melt-quenched amorphous InGaZnO4 (quench rate 270 K/ps), O atom (bonded to 3 Ga; 3.72 Å from the defect) at interstitial H (charge -1; as a hydroxyl; nearest metals Ga at 2.3 Å, Ga at 2.6 Å, In at 2.9 Å, Ga at 2.9 Å and Zn at 3.0 Å) by r2SCAN (remark: such values missed their lab check; a learned potential made the glass; metals trap two of the electrons, and in HSE06 such forms are almost never as stable as charge +1; includes a lasting rearrangement of the glass) → C_Q(¹⁷O) 4.57 MHz, η (EFG) 0.45